DFT results

According to LAK on r²SCAN geometries, an O atom (neighbours Ga at 1.84 Å (which has 4 O), Ga at 2.10 Å (4 O), In at 2.10 Å (5 O); 2.43 Å from the defect) at an O vacancy (charge +1; the missing O was bonded to 2 In and 1 Ga; nearest metals Ga at 2.0 Å, In at 2.3 Å, In at 2.6 Å, Zn at 2.8 Å and In at 3.1 Å) in amorphous InGaZnO4 (cooled at 270 K/ps) (remark: not checked against measurements; a learned potential made the glass; this form is never the stable one in HSE06) has a ¹⁷O isotropic hfcc of -76.4 MHz, a principal ¹⁷O hyperfine coupling constant of smallest magnitude of -69.0 MHz, an intermediate-magnitude ¹⁷O A-tensor principal component of -69.1 MHz and a principal ¹⁷O HFCC (largest in magnitude) of -91.1 MHz.

At the DFT (r2SCAN) level, an O atom (neighbours Zn at 1.96 Å (which has 4 O), Zn at 2.04 Å (4 O), Zn at 2.06 Å (4 O), In at 2.11 Å (4 O); 3.11 Å from the defect) at an O vacancy (charge +1; the missing O was bonded to 2 In and 2 Zn; nearest metals Zn at 2.0 Å, In at 2.3 Å, Zn at 2.5 Å, In at 2.9 Å and Zn at 3.3 Å) in amorphous In-Zn mixed oxide with a molar In-to-Zn ratio of 1:5 (remark: not checked against measurements; a learned potential made the glass; it may ionize in a larger cell; this form is never the stable one in HSE06) shows a ¹⁷O isotropic hfcc of -60.9 MHz, a principal ¹⁷O hyperfine coupling constant of smallest magnitude of -52.3 MHz, an intermediate-magnitude ¹⁷O A-tensor principal component of -52.4 MHz and a principal ¹⁷O HFCC (largest in magnitude) of -78.0 MHz.

According to LAK on r²SCAN geometries, an O atom (neighbours Zn at 2.04 Å (which has 4 O), In at 2.13 Å (4 O), In at 2.22 Å (6 O), In at 2.31 Å (6 O); 2.98 Å from the defect) at an O vacancy (charge +1; the missing O was bonded to 4 In; nearest metals In at 1.9 Å, In at 2.1 Å, In at 2.5 Å, Zn at 2.9 Å and In at 2.9 Å) in amorphous In-Zn mixed oxide with a molar In-to-Zn ratio of 1:2 (remark: not checked against measurements; a learned potential made the glass; it may ionize in a larger cell; this form is never the stable one in HSE06) has a ¹⁷O isotropic hfcc of -65.3 MHz, a principal ¹⁷O hyperfine coupling constant of smallest magnitude of -52.3 MHz, an intermediate-magnitude ¹⁷O A-tensor principal component of -52.9 MHz and a principal ¹⁷O HFCC (largest in magnitude) of -90.7 MHz.

According to DFT (r2SCAN), an O atom (neighbours Ga at 1.82 Å (which has 4 O), Ga at 1.85 Å (4 O), Zn at 1.90 Å (3 O); 2.76 Å from the defect) at an O vacancy holding two H (charge +1; as H2; the missing O was bonded to 1 In and 2 Ga; nearest metals Ga at 2.1 Å, In at 2.5 Å, Ga at 2.6 Å, Ga at 2.9 Å and Ga at 3.4 Å) in In-Ga-Zn oxide (amorphous, 1:4:1 metal atomic ratio) (remark: not checked against measurements; a learned potential made the glass; this form is never the stable one in HSE06) has a ¹⁷O isotropic hfcc of -30.1 MHz, a principal ¹⁷O hyperfine coupling constant of smallest magnitude of -20.7 MHz, an intermediate-magnitude ¹⁷O A-tensor principal component of -20.9 MHz and a principal ¹⁷O HFCC (largest in magnitude) of -48.7 MHz.

At the LAK on r²SCAN geometries level, an O atom (neighbours Ga at 1.78 Å (which has 3 O), Ga at 1.90 Å (5 O), Ga at 2.00 Å (5 O); 3.18 Å from the defect) at an O vacancy (charge +1; the missing O was bonded to 2 Ga and 1 Zn; nearest metals Ga at 1.9 Å, Ga at 1.9 Å, Zn at 2.6 Å, Ga at 3.1 Å and Ga at 3.3 Å) in amorphous Ga-Zn mixed oxide with a molar Ga-to-Zn ratio of 5:1 (remark: not checked against measurements; a learned potential made the glass; this form is never the stable one in HSE06) shows a ¹⁷O isotropic hfcc of -30.4 MHz, a principal ¹⁷O hyperfine coupling constant of smallest magnitude of -18.2 MHz, an intermediate-magnitude ¹⁷O A-tensor principal component of -18.6 MHz and a principal ¹⁷O HFCC (largest in magnitude) of -54.5 MHz.

According to LAK on r²SCAN geometries, an O atom (neighbours Ga at 1.89 Å (which has 4 O), Ga at 1.96 Å (5 O), Ga at 2.07 Å (5 O); 2.37 Å from the defect) at an O vacancy (charge +1; the missing O was bonded to 3 Ga; nearest metals Ga at 1.5 Å, Ga at 1.9 Å, Ga at 2.1 Å, Ga at 3.2 Å and Ga at 3.5 Å) in amorphous In-Ga mixed oxide with a molar In-to-Ga ratio of 1:5 (remark: not checked against measurements; a learned potential made the glass; this form is never the stable one in HSE06) has a ¹⁷O isotropic hfcc of -67.0 MHz, a principal ¹⁷O hyperfine coupling constant of smallest magnitude of -51.4 MHz, an intermediate-magnitude ¹⁷O A-tensor principal component of -52.0 MHz and a principal ¹⁷O HFCC (largest in magnitude) of -97.7 MHz.

At the LAK on r²SCAN geometries level, an O atom (neighbours Ga at 1.86 Å (which has 4 O), Ga at 1.88 Å (4 O), Ga at 2.01 Å (4 O); 2.49 Å from the defect) at an O vacancy (charge +1; the missing O was bonded to 3 Ga; nearest metals Ga at 1.8 Å, Ga at 1.9 Å, Ga at 2.7 Å, Ga at 3.4 Å and Zn at 3.4 Å) in amorphous Ga-Zn oxide (Ga:Zn = 2:1) (remark: not checked against measurements; a learned potential made the glass; this form is never the stable one in HSE06) shows a ¹⁷O isotropic hfcc of -67.6 MHz, a principal ¹⁷O hyperfine coupling constant of smallest magnitude of -60.8 MHz, an intermediate-magnitude ¹⁷O A-tensor principal component of -61.1 MHz and a principal ¹⁷O HFCC (largest in magnitude) of -80.8 MHz.

At the HSE06 on r²SCAN geometries level, an O atom (neighbours Ga at 1.84 Å (which has 3 O), Ga at 1.84 Å (4 O), Zn at 1.97 Å (4 O); 3.09 Å from the defect) at an O vacancy (charge +1; the missing O was bonded to 2 Ga and 2 Zn; nearest metals Ga at 1.8 Å, Zn at 1.9 Å, Ga at 2.4 Å, Zn at 2.4 Å and Ga at 3.5 Å) in In-Ga-Zn oxide (amorphous, 1:3:6 metal atomic ratio) (remark: not checked against measurements; a learned potential made the glass; this form is never the stable one in HSE06) shows a ¹⁷O isotropic hfcc of -35.0 MHz, a principal ¹⁷O hyperfine coupling constant of smallest magnitude of -20.7 MHz, an intermediate-magnitude ¹⁷O A-tensor principal component of -21.1 MHz and a principal ¹⁷O HFCC (largest in magnitude) of -63.1 MHz.

At the HSE06 on r²SCAN geometries level, an O atom (neighbours Ga at 1.92 Å (which has 4 O), In at 2.23 Å (4 O), In at 2.23 Å (6 O); 3.18 Å from the defect) at an O vacancy holding one H (charge 0; as H on metal; the missing O was bonded to 1 In and 2 Ga; nearest metals In at 1.5 Å, Ga at 1.8 Å, Zn at 2.3 Å, Ga at 2.8 Å and Zn at 3.7 Å) in In-Ga-Zn oxide (amorphous, 1:2:1 metal atomic ratio) (remark: not checked against measurements; a learned potential made the glass; this form is never the stable one in HSE06) shows a ¹⁷O isotropic hfcc of -35.9 MHz, a principal ¹⁷O hyperfine coupling constant of smallest magnitude of -19.0 MHz, an intermediate-magnitude ¹⁷O A-tensor principal component of -19.2 MHz and a principal ¹⁷O HFCC (largest in magnitude) of -69.4 MHz.

At the HSE06 on r²SCAN geometries level, an O atom (neighbours Ga at 1.81 Å (which has 4 O), In at 2.05 Å (6 O), In at 2.09 Å (3 O); 3.72 Å from the defect) at an O vacancy holding one H (charge 0; as H on metal; the missing O was bonded to 2 In and 1 Ga; nearest metals Ga at 1.8 Å, In at 2.2 Å, In at 2.3 Å, Ga at 3.0 Å and Ga at 3.4 Å) in amorphous In-Ga mixed oxide with a molar In-to-Ga ratio of 1:2 (remark: not checked against measurements; a learned potential made the glass; this form is never the stable one in HSE06) shows a ¹⁷O isotropic hfcc of -73.0 MHz, a principal ¹⁷O hyperfine coupling constant of smallest magnitude of -58.0 MHz, an intermediate-magnitude ¹⁷O A-tensor principal component of -59.0 MHz and a principal ¹⁷O HFCC (largest in magnitude) of -100 MHz.

At the DFT (r2SCAN) level, an O atom (neighbours Ga at 1.85 Å (which has 3 O), Zn at 1.92 Å (4 O), In at 2.13 Å (5 O); 3.26 Å from the defect) at an O vacancy holding two H (charge +1; as H2; the missing O was bonded to 2 In, 1 Ga and 1 Zn; nearest metals Ga at 2.0 Å, Zn at 2.6 Å, In at 2.8 Å, In at 3.1 Å and In at 3.6 Å) in In-Ga-Zn oxide (amorphous, 3:2:1 metal atomic ratio) (remark: not checked against measurements; a learned potential made the glass; it may ionize in a larger cell; this form is never the stable one in HSE06) shows a ¹⁷O isotropic hfcc of -97.0 MHz, a principal ¹⁷O hyperfine coupling constant of smallest magnitude of -87.0 MHz, an intermediate-magnitude ¹⁷O A-tensor principal component of -87.0 MHz and a principal ¹⁷O HFCC (largest in magnitude) of -118 MHz.

At the LAK on r²SCAN geometries level, an O atom (neighbours Ga at 1.88 Å (which has 3 O), Zn at 2.03 Å (4 O), Zn at 2.04 Å (4 O), Zn at 2.10 Å (4 O); 3.47 Å from the defect) at an O vacancy holding one H (charge 0; as H on metal; the missing O was bonded to 1 Ga and 3 Zn; nearest metals Ga at 1.7 Å, Zn at 2.0 Å, Zn at 2.0 Å, Zn at 2.2 Å and Zn at 3.1 Å) in amorphous Ga-Zn mixed oxide with a molar Ga-to-Zn ratio of 1:5 (remark: not checked against measurements; a learned potential made the glass; this form is never the stable one in HSE06) shows a ¹⁷O isotropic hfcc of -49.3 MHz, a principal ¹⁷O hyperfine coupling constant of smallest magnitude of -38.0 MHz, an intermediate-magnitude ¹⁷O A-tensor principal component of -38.2 MHz and a principal ¹⁷O HFCC (largest in magnitude) of -71.7 MHz.

According to LAK on r²SCAN geometries, an O atom (neighbours Ga at 1.84 Å (which has 4 O), Ga at 1.88 Å (3 O), Zn at 2.00 Å (4 O); 2.92 Å from the defect) at an O vacancy (charge +1; the missing O was bonded to 2 Ga and 2 Zn; nearest metals Zn at 1.6 Å, Ga at 1.8 Å, Ga at 2.3 Å, Zn at 2.4 Å and Ga at 3.4 Å) in amorphous In-Ga-Zn oxide (In:Ga:Zn = 1:3:2) (remark: not checked against measurements; a learned potential made the glass; this form is never the stable one in HSE06) has a ¹⁷O isotropic hfcc of -58.8 MHz, a principal ¹⁷O hyperfine coupling constant of smallest magnitude of -48.1 MHz, an intermediate-magnitude ¹⁷O A-tensor principal component of -48.2 MHz and a principal ¹⁷O HFCC (largest in magnitude) of -80.2 MHz.

According to HSE06 on r²SCAN geometries, an O atom (neighbours Ga at 1.86 Å (which has 4 O), Ga at 1.89 Å (3 O), Ga at 1.90 Å (5 O); 2.91 Å from the defect) at an O vacancy holding one H (charge 0; as H on metal; the missing O was bonded to 3 Ga; nearest metals Ga at 1.7 Å, Ga at 1.8 Å, Ga at 1.9 Å, Ga at 3.3 Å and Ga at 3.3 Å) in amorphous Ga₂O₃ (remark: not checked against measurements; a learned potential made the glass; this form is never the stable one in HSE06) has a ¹⁷O isotropic hfcc of -51.1 MHz, a principal ¹⁷O hyperfine coupling constant of smallest magnitude of -42.1 MHz, an intermediate-magnitude ¹⁷O A-tensor principal component of -42.6 MHz and a principal ¹⁷O HFCC (largest in magnitude) of -68.6 MHz.

At the DFT (r2SCAN) level, an O atom (neighbours Zn at 1.98 Å (which has 5 O), Zn at 2.07 Å (4 O), Zn at 2.09 Å (5 O), In at 2.20 Å (5 O); 2.34 Å from the defect) with the most spin in its sphere at an O vacancy holding two H (charge +1; as two H on metals; the missing O was bonded to 3 In; nearest metals In at 2.1 Å, In at 2.1 Å, In at 2.2 Å, Zn at 3.3 Å and Zn at 3.4 Å) in amorphous In-Zn mixed oxide with a molar In-to-Zn ratio of 5:1 (remark: a learned potential made the glass; the structure isn't a minimum in HSE06; this form is never the stable one in HSE06) shows a ¹⁷O isotropic hfcc of -49.0 MHz, a principal ¹⁷O hyperfine coupling constant of smallest magnitude of -9.0 MHz, an intermediate-magnitude ¹⁷O A-tensor principal component of -10.0 MHz and a principal ¹⁷O HFCC (largest in magnitude) of -129 MHz.

At the DFT (r2SCAN) level, an O atom (neighbours Zn at 1.88 Å (which has 4 O), In at 2.06 Å (3 O), In at 2.14 Å (5 O); 2.91 Å from the defect) at an O vacancy holding one H (charge 0; as H on metal; the missing O was bonded to 2 In and 2 Zn; nearest metals In at 1.9 Å, In at 2.2 Å, Zn at 2.3 Å, Zn at 2.5 Å and In at 3.5 Å) in amorphous In-Ga-Zn oxide (In:Ga:Zn = 1:1:4) (remark: not checked against measurements; a learned potential made the glass; it may ionize in a larger cell; this form is never the stable one in HSE06) shows a ¹⁷O isotropic hfcc of -62.3 MHz, a principal ¹⁷O hyperfine coupling constant of smallest magnitude of -50.1 MHz, an intermediate-magnitude ¹⁷O A-tensor principal component of -50.4 MHz and a principal ¹⁷O HFCC (largest in magnitude) of -86.3 MHz.

According to LAK on r²SCAN geometries, an O atom (neighbours Zn at 2.05 Å (which has 4 O), In at 2.08 Å (5 O), In at 2.20 Å (5 O), In at 2.36 Å (6 O); 2.45 Å from the defect) at interstitial H (charge 0; as H on metal; nearest metals Zn at 1.7 Å, In at 2.1 Å, Zn at 2.6 Å, In at 2.8 Å and In at 3.0 Å) in In-Ga-Zn oxide (amorphous, 2:1:1 metal atomic ratio) (remark: a learned potential made the glass; the structure isn't a minimum in HSE06; this form is never the stable one in HSE06) has a ¹⁷O isotropic hfcc of -39.6 MHz, a principal ¹⁷O hyperfine coupling constant of smallest magnitude of -14.7 MHz, an intermediate-magnitude ¹⁷O A-tensor principal component of -14.9 MHz and a principal ¹⁷O HFCC (largest in magnitude) of -89.1 MHz.

According to DFT (r2SCAN), an O atom (neighbours Ga at 1.85 Å (which has 4 O), Ga at 1.86 Å (3 O), Zn at 2.00 Å (5 O); 3.38 Å from the defect) at an O vacancy (charge +1; the missing O was bonded to 2 Ga and 2 Zn; nearest metals Zn at 1.9 Å, Ga at 2.0 Å, Ga at 2.5 Å, Zn at 2.6 Å and Zn at 3.1 Å) in amorphous Ga-Zn mixed oxide with a molar Ga-to-Zn ratio of 1:1 (remark: not checked against measurements; a learned potential made the glass; this form is never the stable one in HSE06) has a ¹⁷O isotropic hfcc of -27.8 MHz, a principal ¹⁷O hyperfine coupling constant of smallest magnitude of -17.4 MHz, an intermediate-magnitude ¹⁷O A-tensor principal component of -17.5 MHz and a principal ¹⁷O HFCC (largest in magnitude) of -48.5 MHz.

At the DFT (r2SCAN) level, an O atom (neighbours Zn at 1.91 Å (which has 4 O), Zn at 1.95 Å (4 O), Zn at 1.96 Å (5 O), Zn at 2.02 Å (4 O); H at 2.14 Å; 2.14 Å from the defect) at interstitial H (charge 0; as H on metal; nearest metals Zn at 1.7 Å, Zn at 2.0 Å, Zn at 2.2 Å, Zn at 2.7 Å and Zn at 2.8 Å) in amorphous In-Zn mixed oxide with a molar In-to-Zn ratio of 1:3 (remark: a learned potential made the glass; the structure isn't a minimum in HSE06; this form is never the stable one in HSE06) shows a ¹⁷O isotropic hfcc of -46.0 MHz, a principal ¹⁷O hyperfine coupling constant of smallest magnitude of -31.6 MHz, an intermediate-magnitude ¹⁷O A-tensor principal component of -31.7 MHz and a principal ¹⁷O HFCC (largest in magnitude) of -74.8 MHz.

According to HSE06 on r²SCAN geometries, an O atom (neighbours Ga at 1.91 Å (which has 5 O), In at 2.10 Å (4 O), In at 2.22 Å (6 O), In at 2.31 Å (6 O); 3.32 Å from the defect) at an O vacancy (charge +1; the missing O was bonded to 1 In and 2 Ga; nearest metals Ga at 1.7 Å, In at 1.9 Å, Ga at 2.6 Å, Ga at 3.3 Å and In at 3.4 Å) in amorphous In-Ga mixed oxide with a molar In-to-Ga ratio of 1:1 (remark: not checked against measurements; a learned potential made the glass; this form is never the stable one in HSE06) has a ¹⁷O isotropic hfcc of -23.2 MHz, a principal ¹⁷O hyperfine coupling constant of smallest magnitude of -12.9 MHz, an intermediate-magnitude ¹⁷O A-tensor principal component of -13.0 MHz and a principal ¹⁷O HFCC (largest in magnitude) of -43.5 MHz.

According to HSE06 on r²SCAN geometries, an O atom (neighbours Zn at 1.92 Å (which has 4 O), Zn at 2.08 Å (5 O), Zn at 2.14 Å (5 O), In at 2.19 Å (6 O); 2.4 Å from the defect) at interstitial H (charge 0; as H on metal; nearest metals Zn at 1.8 Å, Zn at 1.8 Å, Zn at 1.8 Å, In at 2.9 Å and Zn at 3.3 Å) in In-Ga-Zn oxide (amorphous, 5:1:6 metal atomic ratio) (remark: a learned potential made the glass; the structure isn't a minimum in HSE06; this form is never the stable one in HSE06) has a ¹⁷O isotropic hfcc of -22.2 MHz, a principal ¹⁷O hyperfine coupling constant of smallest magnitude of 1.9 MHz, an intermediate-magnitude ¹⁷O A-tensor principal component of 2.5 MHz and a principal ¹⁷O HFCC (largest in magnitude) of -71.1 MHz.

At the HSE06 on r²SCAN geometries level, an O atom (neighbours Ga at 1.85 Å (which has 3 O), Ga at 1.85 Å (4 O), Zn at 2.02 Å (4 O); 5.17 Å from the defect) at an O vacancy holding one H (charge 0; as H on metal; the missing O was bonded to 2 Ga and 2 Zn; nearest metals Ga at 1.8 Å, Zn at 2.6 Å, Zn at 2.8 Å, Zn at 3.3 Å and Ga at 3.4 Å) in amorphous Ga-Zn mixed oxide with a molar Ga-to-Zn ratio of 1:2 (remark: not checked against measurements; a learned potential made the glass; this form is never the stable one in HSE06) shows a ¹⁷O isotropic hfcc of -32.4 MHz, a principal ¹⁷O hyperfine coupling constant of smallest magnitude of -20.8 MHz, an intermediate-magnitude ¹⁷O A-tensor principal component of -20.9 MHz and a principal ¹⁷O HFCC (largest in magnitude) of -55.4 MHz.

At the DFT (r2SCAN) level, an O atom (neighbours In at 2.07 Å (which has 3 O), Zn at 2.09 Å (4 O), In at 2.12 Å (5 O), In at 2.23 Å (6 O); 3.03 Å from the defect) at an O vacancy (charge +1; the missing O was bonded to 2 In and 1 Zn; nearest metals In at 1.5 Å, In at 2.5 Å, Zn at 2.7 Å, Ga at 3.2 Å and In at 3.5 Å) in In-Ga-Zn oxide (amorphous, 3:1:1 metal atomic ratio) (remark: not checked against measurements; a learned potential made the glass; this form is never the stable one in HSE06) shows a ¹⁷O isotropic hfcc of -55.8 MHz, a principal ¹⁷O hyperfine coupling constant of smallest magnitude of -41.3 MHz, an intermediate-magnitude ¹⁷O A-tensor principal component of -41.6 MHz and a principal ¹⁷O HFCC (largest in magnitude) of -84.4 MHz.

According to LAK on r²SCAN geometries, an O atom (neighbours Zn at 1.94 Å (which has 4 O), Zn at 1.96 Å (4 O), Zn at 2.04 Å (4 O), Zn at 2.05 Å (4 O); H at 2.23 Å; 2.23 Å from the defect) at interstitial H (charge 0; as H on metal; nearest metals Zn at 1.7 Å, In at 2.1 Å, Zn at 2.4 Å, Zn at 2.9 Å and In at 3.0 Å) in amorphous In-Zn mixed oxide with a molar In-to-Zn ratio of 1:1 (remark: a learned potential made the glass; the structure isn't a minimum in HSE06; this form is never the stable one in HSE06) has a ¹⁷O isotropic hfcc of -52.4 MHz, a principal ¹⁷O hyperfine coupling constant of smallest magnitude of -29.9 MHz, an intermediate-magnitude ¹⁷O A-tensor principal component of -30.3 MHz and a principal ¹⁷O HFCC (largest in magnitude) of -96.9 MHz.

According to DFT (r2SCAN), an O atom (neighbours Ga at 1.93 Å (which has 4 O), In at 2.07 Å (4 O), In at 2.27 Å (6 O), In at 2.51 Å (6 O); 3.47 Å from the defect) at an O vacancy (charge +1; the missing O was bonded to 3 In and 2 Zn; nearest metals In at 2.4 Å, Zn at 2.4 Å, In at 2.5 Å, Zn at 2.5 Å and In at 2.6 Å) in In-Ga-Zn oxide (amorphous, 4:1:1 metal atomic ratio) (remark: not checked against measurements; a learned potential made the glass; it may ionize in a larger cell; this form is never the stable one in HSE06) has a ¹⁷O isotropic hfcc of -40.4 MHz, a principal ¹⁷O hyperfine coupling constant of smallest magnitude of -30.6 MHz, an intermediate-magnitude ¹⁷O A-tensor principal component of -31.3 MHz and a principal ¹⁷O HFCC (largest in magnitude) of -59.4 MHz.

According to HSE06 on r²SCAN geometries, an O atom (neighbours In at 2.11 Å (which has 4 O), Zn at 2.18 Å (4 O), Zn at 2.23 Å (5 O), In at 2.28 Å (5 O); 2.64 Å from the defect) at an O vacancy (charge +1; the missing O was bonded to 2 In and 1 Ga; nearest metals Ga at 1.8 Å, In at 2.2 Å, In at 2.2 Å, Ga at 3.3 Å and Ga at 3.5 Å) in In-Ga-Zn oxide (amorphous, 1:1:2 metal atomic ratio) (remark: not checked against measurements; a learned potential made the glass; it may ionize in a larger cell; this form is never the stable one in HSE06) has a ¹⁷O isotropic hfcc of -68.0 MHz, a principal ¹⁷O hyperfine coupling constant of smallest magnitude of -56.9 MHz, an intermediate-magnitude ¹⁷O A-tensor principal component of -58.4 MHz and a principal ¹⁷O HFCC (largest in magnitude) of -88.7 MHz.